Computed values

transition-state theory on r2SCAN+rVV10 predicts that the reaction Hhfac → hfac* + H* (by O-H scission, opening one of the surface's Si-O bonds; Hhfac = hexafluoroacetylacetone (enol)) on methylated a-SiO2 slab modeling SiOCH, bearing 2.8 Si-CH3 groups and 1.4 OH groups per nm² (1.45 nm² cell, gas at 10 Pa) (remark: this method missed its lab check on sticking probabilities; one patch of a glass that a learned potential made; the product can fall back, so it assumes a further step that takes 1 s; the slab may have a lower form; with estimated vibrations) has a log10 of net reaction events per site per second at 150 °C, disregarding competing reactions of -17.2, a log10 of net reaction events per site per second at 250 °C, disregarding competing reactions of -16.7, a log10 of net reaction events per site per second at 350 °C, disregarding competing reactions of -16.4 and a log10 of net reaction events per site per second at 450 °C, disregarding competing reactions of -16.1.
transition-state theory on HSE06-D3(BJ)//r2SCAN+rVV10 gives the reaction O-H* + MoCl5 → O-MoCl4* + HCl at a full inhibitor layer of bis(dimethylamino)dimethylsilane (bound by SiMe2(NMe2)2 + H* → SiC4H12N* + C2H7N; 1.8 per nm²) on a-Al2O3 (7.2 OH/nm²) (1.11 nm² cell, gas at 10 Pa) (remark: not checked against measurements; from a constrained structure, not a true saddle; its electronic state is in doubt; one patch of a glass that a learned potential made; the slab has a lower form; the top may be a constrained point on the way into the layer; with estimated vibrations) a log10 of net reaction events per site per second at 250 °C, disregarding competing reactions of 2.6, a log10 of net reaction events per site per second at 400 °C, disregarding competing reactions of 1.9 and a log10 of net reaction events per site per second at 550 °C, disregarding competing reactions of 1.5.
transition-state theory on rev-vdW-DF2//r2SCAN+rVV10 predicts that the reaction RuO4 → RuO4* (between the inhibitors) at a full inhibitor layer of butylphosphonic acid (bound by BuPO3H2 → PC4H10O3* + ½ H2; 5.4 per nm²), less one molecule per cell, on clean copper (111) surface (1.48 nm² cell, gas at 10 Pa) (remark: not checked against measurements; from a constrained structure, not a true saddle; the adsorbed precursor is ionized, so this holds only at about one per cell; the inhibitors move aside, over an unknown barrier; the reference layer relaxed to a lower form; the top may be a constrained point on the way into the layer; with estimated vibrations) has a log10 of net reaction events per site per second at 150 °C, disregarding competing reactions of -3.6, a log10 of net reaction events per site per second at 250 °C, disregarding competing reactions of -4.1 and a log10 of net reaction events per site per second at 350 °C, disregarding competing reactions of -5.4.
transition-state theory on optB88-vdW//r2SCAN+rVV10 gives the reaction [C4H7O]* + Mo(PhEt)2 → [C4H7O]Mo(PhEt)* + PhEt (Mo(PhEt)2 = bis(ethylbenzene)molybdenum) at a full inhibitor layer of butanal (bound by butanal → C4H7O* + ½ H2; 5.6 per nm²) on clean (100)-oriented TiN surface (1.78 nm² cell, gas at 10 Pa) (remark: not checked against measurements; a higher saddle may lie on the way; from a constrained structure, not a true saddle; its electronic state is in doubt; the separated products may be too high; with estimated vibrations) a log10 of net reaction events per site per second at 150 °C, disregarding competing reactions of -47.0, a log10 of net reaction events per site per second at 250 °C, disregarding competing reactions of -38.3 and a log10 of net reaction events per site per second at 350 °C, disregarding competing reactions of -32.4.